Computed values

C14H24O2 [P21]
functional: r2SCAN+rVV10 shifted to the HSE06 gap
refractive index at long wavelengths: 1.62
electronic permittivity: 2.62
refractive index at 589 nm: 1.63
birefringence at long wavelengths: 0.028
birefringence at 589 nm: 0.030
Abbe number: 66

Ag2 Br8 Ru1 Tl1 [P2/m, no. 10]
functional: HSE
theoretical band gap: 0.98 eV

Ba1 F1 Se2 Sn1 [P4/nmm, no. 129]
functional: r2SCAN+rVV10
states at the Fermi level per eV per atom of its element (Ba 5d): 0.045
states at the Fermi level per eV per atom of its element (Sn 5s): 0.34
states at the Fermi level per eV per atom of its element (Sn 5p): 0.15
states at the Fermi level per eV per atom of its element (Se 4p): 0.47
states at the Fermi level per eV per atom of its element (F 2p): 0.007

BaPt2S3 [P41212]
functional: r2SCAN shifted to the HSE06 gap
theoretical onset above band gap: 0.34 eV
onset of direct absorption at 10 per μm: 2.94 eV
direct absorption at 589 nm: 0.00 per μm
efficiency of an ideal solar cell 0.5 μm thick by direct absorption: 12.1 %